Simulation summary

SiH(OH)-Si bond cleavage on model Si(100) (edge of a Si10 cage, H caps, etchant: OH⁻, solvent: water), 3 additional explicit water molecules, 1 M etchant, associative mechanism / ωB97M-V/SMD//B3LYP-D4 (remark: this method missed its lab check) / ΔE_elec of the product complex vs. separated reactants: -150.5 kJ mol⁻¹
one Zr atom replacing one Al atom 2.3 Å under the Al-terminated (001) face of theta-phase CuAl2 / r2SCAN+rVV10 on rescaled rev-vdW-DF2 geometries (remark: the same calculation in rev-vdW-DF2 missed its lab check on pure metals) / formation energy of substitutional Zr on the Al site (referenced to the elemental solids): -0.34 eV / segregation energy E_seg with respect to the same type of site at a depth of 4.7 Å (negative if this site is favoured): 0.28 eV
a-AlOF, reaction Al* + 3 F* + 2 H2(g) → Al vacancy + AlH2F(g) + 2 HF(g) at a top Al atom (originally bonded to 4 F and 2 O), restructured surface, 1.39 nm² supercell / RPBE//r2SCAN+rVV10 (remark: r2SCAN+rVV10 missed its lab check on which materials etch; one site of one small amorphous model) / overall ΔE per removed atom: 6.13 eV
substitutional Ir on the Ta site in amorphous Ir45Ta55, averaged over sites / PBEsol on r2SCAN geometries (remark: not checked against measurements; a learned potential made the glass; only 2 sites gave a value) / substitutional formation energy referenced to bulk Ir and bulk Ta: -0.56 eV
cubic BN, defect pair of O on the N site and O on the N site, charge 0, atom: O with 3 B at 1.47 to 1.49 Å, part of the defect / HSE06 ΔSCF on r2SCAN geometries (remark: such values missed their lab check) / O 1s core-level binding energy shift relative to substitutional O on the N site in charge state +1: -2.19 eV
structurally rearranged, initially clean (001) face of monoclinic HfO2 that has adsorbed 8.5 HF molecules per square nanometer, 1.05 nm² surface cell / RPBE//r2SCAN+rVV10 (remark: a rebuilt layer, which a real surface needn't reach) / shift of the vacuum level from the unmodified surface, relative to the potential deep in the slab: -0.43 eV
HNEt2 adsorbed on Si(100)-(2×1), with one OH and one H on each dimer, and every OH on the same side of the row, coverage 0.85 per nm², intact / r2SCAN+rVV10 (remark: not checked against measurements) / adsorbate binding energy Eb (more negative = stronger binding): -0.92 eV
alpha-quartz SiO2 [P3221], Al on Si's site next to As on Si's site, charge +1, spin 1/2, about C1 symmetry, nucleus: As with 4 O at 1.65 to 1.68 Å, part of the defect, 4.05 Å from the atom with the most spin / DD-PBE0 on HSE06 geometries (remark: HSE06, which gave the structure, may spread the hole too far) / arsenic-75 quadrupolar coupling constant CQ: -36.4 MHz / spin density integrated over the atom's Voronoi cell: 0.000 electrons